Computed values

RhZr2Mg (P4mm, tetragonal) / PBEsol / elastic Debye temperature: 349.4 K
Al2GaCo3 (P4/mmm, tetragonal) / HSEsol / density of states within about 0.2 eV of the Fermi level: 0.224 states/eV per atom / shear modulus (Hill average): 144.6 GPa / Young's modulus (Hill average): 355.4 GPa / elastic constant C11: 383.9 GPa / elastic constant C12: 135.0 GPa / elastic constant C13: 136.7 GPa
AlGaInAs3 (Cc, monoclinic) / PBEsol / calculated smallest direct gap: 0.583 eV
EuPo (Fm-3m, cubic) / HSE12 (remark: doubtful) / calculated band gap: 1.49 eV
Fe2Sr3O5 (Immm, orthorhombic), at 4 GPa / HSE06 / volume: 14.0 Å³/atom
Mg2CdZnSe4 (Cm) / vdW-DF-C09 / energy of formation: -0.91 eV/atom
Bi2SnAu3 (I4/mmm, tetragonal) / LDA / energy of formation: -0.05 eV/atom
Zn3Ta (P4/mmm, tetragonal) / r2SCAN+SOC / volume: 14.8 Å³/atom
BiAgTl2Cl6 (Fm-3m, cubic) / PBEsol / lowest optical phonon at the zone centre (negative if imaginary): -70.36 cm⁻¹ / mean electronic relative permittivity: 5.143 / long-wavelength refractive index (mean over directions): 2.268 / birefringence (extraordinary less ordinary index): 0.000
GaInAs2 (Cm, monoclinic), +1.5% biaxial strain in the (001) plane / r2SCAN / lowest optical phonon at the zone centre (negative if imaginary): 45.47 cm⁻¹
BiSbV2O8 (P2, monoclinic), +4.5% biaxial strain in the (100) plane / HSE06 / calculated band gap: 3.63 eV
Al2Sr3As4 (C2/c, monoclinic), +1.5% biaxial strain in the (100) plane, other dimensions held / HSE06 / calculated smallest direct gap: 1.847 eV
ZrRb2F4Cl2 (C2/m, monoclinic) / HSE06 / bulk modulus: 14 GPa
Al2Ca3As4 (C2/c, monoclinic), -1.2% biaxial strain in the (010) plane / PBEsol / calculated band gap: 0.91 eV
Cs2K2SSe (P4mm, tetragonal) / HSE06+BSE / median energy of the optical transitions: 4.346 eV
PtNO2F6 (Cmmm, orthorhombic), at 1.5 GPa / r2SCAN+D3(BJ) / volume: 12.0 Å³/atom